HISS + transition-state theory with r²SCAN prefactors run on oxygen vacancy in amorphous indium–gallium oxide (In:Ga atomic ratio 1:2), number of atoms: 180, sample index: 1 (remark: a learned potential made the glass; not checked against measurements; a lower path may be missing) finished: log10 of the diffusivity's Arrhenius prefactor in cm²/s (charge +2, 100 to 400 °C) = 0.3
DD-PBE0 + transition-state theory with r²SCAN prefactors run on interstitial hydrogen in amorphous indium gallium zinc oxide (In:Ga:Zn = 2:3:1), number of atoms: 174, sample index: 6 (remark: a learned potential made the glass; the activation energy is too high, to judge by measurements) finished: log10 of the diffusivity's Arrhenius prefactor in cm²/s (charge +1, 100 to 400 °C) = -1.9
HSE06 (relaxed in HSE06) + transition-state theory with r²SCAN prefactors run on H_i in a-In-Ga-O (In:Ga = 1:1), number of atoms: 180, sample index: 8 (remark: a learned potential made the glass; the activation energy is too high, to judge by measurements) finished: log10 of the diffusivity's Arrhenius prefactor in cm²/s (charge +1, 100 to 400 °C) = -1.0
HSE06 (relaxed in HSE06) + transition-state theory with r²SCAN prefactors run on oxygen vacancy (V_O) in low-density amorphous InGaZnO4 (ρ = 5.24 g/cm³), number of atoms: 168, sample index: 6 (remark: a learned potential made the glass; not checked against measurements; corrected for the glass's own relaxation) finished: log10 of the diffusivity's Arrhenius prefactor in cm²/s (charge +2, 100 to 400 °C) = 0.3
HISS + transition-state theory with r²SCAN prefactors run on interstitial hydrogen in amorphous indium gallium zinc oxide (In:Ga:Zn = 1:1:4), number of atoms: 156, sample index: 1 (remark: a learned potential made the glass; the activation energy is too high, to judge by measurements) finished: log10 of the diffusivity's Arrhenius prefactor in cm²/s (charge +1, 100 to 400 °C) = -0.8
HSE06 + transition-state theory with r²SCAN prefactors run on interstitial H in non-crystalline In2O3, number of atoms: 180, sample index: 2 (remark: a learned potential made the glass; the activation energy is too high, to judge by measurements) finished: log10 of the diffusivity's Arrhenius prefactor in cm²/s (charge +1, 100 to 400 °C) = -1.3
HSE06 (relaxed in HSE06) + transition-state theory with r²SCAN prefactors run on interstitial hydrogen in amorphous indium gallium zinc oxide (In:Ga:Zn = 3:2:1), number of atoms: 174, sample index: 4 (remark: a learned potential made the glass; the activation energy is too high, to judge by measurements) finished: log10 of the diffusivity's Arrhenius prefactor in cm²/s (charge +1, 100 to 400 °C) = -1.8
HSE06 (relaxed in HSE06) + transition-state theory with r²SCAN prefactors run on an O vacancy in amorphous In-Zn oxide (In:Zn = 5:1), 174-atom sample no. 3 (remark: a learned potential made the glass; not checked against measurements; corrected for the glass's own relaxation) finished: log10 of the diffusivity's Arrhenius prefactor in cm²/s (charge +2, 100 to 400 °C) = -0.3